Simulation summary

V2CrRh5 in Imm2 by r²SCAN (remark: doubtful) -> electronic density of states near the Fermi level (within about 0.4 eV) 0.852 states/eV per atom, DOS spin polarization near EF 10.14 %, maximum atom-resolved spin moment 2.708 μ_B, total energy with respect to the Amm2 configuration with 100% unlike-atom pairs 33.34 meV atom⁻¹